{"formula": "BaMnO2I", "sg": "Cmcm", "xc": "r2SCAN+U", "D_calc [g cm⁻³]": 4.81, "E_hull (compound itself excluded from the hull) [meV atom⁻¹]": -16}
{"formula": "Li5Ba3Cd2", "sg": "P4/mbm", "xc": "r²SCAN", "D_calc [g cm⁻³]": 3.32, "E_hull (compound itself excluded from the hull) [meV atom⁻¹]": 22, "cohesive energy [eV atom⁻¹]": 1.75, "electronic DOS g(EF) [per eV per atom]": 0.86}
{"formula": "KMgBi intermetallic", "sg": "P4/nmm", "xc": "r2SCAN+rVV10", "D_calc [g cm⁻³]": 4.57, "E_hull (compound itself excluded from the hull) [meV atom⁻¹]": -153, "cohesive energy [eV atom⁻¹]": 2.38}
{"formula": "scandium tin nitride (Sc3SnN)", "sg": "Pm-3m", "xc": "r²SCAN", "D_calc [g cm⁻³]": 5.06, "E_hull (compound itself excluded from the hull) [meV atom⁻¹]": -10, "cohesive energy [eV atom⁻¹]": 5.30, "electronic DOS g(EF) [per eV per atom]": 0.57}